First-principles data

Mg3 Pb2 S4 Se2 Zn1 (space group P1, #1), +0.75% biaxial strain in the (001) plane
functional: TPSSh
calculated smallest direct gap: 2.758 eV

Ti3Se5 (space group C2/c)
functional: MACE-MPA-0 (machine-learned potential)
bulk modulus: 52 GPa

Cr2 Gd1 Ge2 (space group I4/mmm, #139)
functional: HSE06
bulk modulus: 88 GPa

Li1 Lu1 Ni1 Pb1 (space group F-43m, #216)
functional: r2SCAN
calculated smallest direct gap: 0.932 eV

C1 F1 Sr1 (space group C2/m, #12), -4.5% biaxial strain in the (001) plane
functional: GLLB-SC
calculated smallest direct gap: 6.896 eV

LiCa2RuO6 (space group I4/m)
functional: r²SCAN+SOC
magnetic moment: 0.10 μB/atom

LaSH (space group P-6m2), at 9 GPa
functional: MACE-MPA-0 (machine-learned potential)
volume: 16.5 Å³/atom

PbSnSe2 (space group Amm2)
functional: HSE06
calculated smallest direct gap: 0.957 eV
hole mass (harmonic mean over directions): 0.159 m_e

Mg2MnSe3 (space group Imm2)
functional: MS2
remark: doubtful
hole mass (harmonic mean over directions): 0.522 m_e

Pb7 Si1 Sn2 (space group Cm, #8)
functional: PET-OMAD-S (machine-learned potential)
volume: 37.4 Å³/atom

Mo2 Nb3 W3 (space group Cmm2, #35), +1% uniaxial strain along [100]
functional: PBEsol
density of states within about 0.2 eV of the Fermi level: 0.573 states/eV per atom
energy relative to the unstrained cell: 1.597 meV/atom
uniaxial stress, positive in tension: 3.342 GPa

Ca3 Hf2 Se7 (space group I4/mmm, #139)
functional: MACE-MPA-0 (machine-learned potential)
formation energy: -1.44 eV/atom

Ag1 Pd1 Ti2 (space group Fm-3m, #225)
functional: PBEsol
density of states within about 0.2 eV of the Fermi level: 1.599 states/eV per atom
mean Fermi velocity: 2.317 10⁵ m/s
spin polarisation near the Fermi level: 7.02 %
largest spin moment on one atom: 0.129 μB

KLiTlBi (space group R3m)
functional: PBEsol+D3(BJ)
remark: doubtful: it relaxed to a cell whose proportions differ from the given one's by over 8%
shear modulus (Hill average): 9.73 GPa
Young's modulus (Hill average): 25.37 GPa
elastic constant C11: 40.63 GPa
elastic constant C12: 18.85 GPa
elastic constant C13: 16.97 GPa
elastic constant C33: 20.89 GPa

SbAlI6 (space group C2/m)
functional: AK13
remark: doubtful
hole mass (harmonic mean over directions): 2.660 m_e

C2H4N2Se2 (space group P21/c, #14)
functional: r²SCAN+D3(BJ)
calculated band gap: 1.91 eV

Al4 Cu1 Ni1 Rh6 (space group I4/mmm, #139), +2.4% biaxial strain in the (001) plane, other dimensions held
functional: PBEsol
magnetic moment: 0.13 μB/atom

Ca2 Ir4 Si3 Ta1 (space group P-4m2, #115)
functional: rev-vdW-DF2
formation energy: -0.77 eV/atom

Mo2 Ta1 Te6 (space group C2/m, #12)
functional: HSE06
calculated band gap: 0.00 eV

H2 I1 La1 (space group R-3m, #166)
functional: vdW-DF2
elastic constant C33: 35.07 GPa
elastic constant C44: 6.85 GPa
Poisson's ratio (Hill average): 0.262

Cl1 Gd1 La2 O4 (space group P4/mmm, #123)
functional: SOGGA
magnetic moment: 0.88 μB/atom

C2 In2 Ti1 V3 (space group P3m1, #156)
functional: r²SCAN+D3(BJ)
formation energy: -0.55 eV/atom

H3GaNF3 (space group Aem2), +1.5% biaxial strain in the (010) plane
functional: r2SCAN
longest distance from F to its first shell of neighbours: 1.979 Å
strain normal to the (010) plane: -1.052 %

Bi1 Ge1 Sc1 Te4, 2D slab, +0.75% biaxial strain in its plane
functional: GW (G0W0 from PBEsol)
calculated band gap: 1.35 eV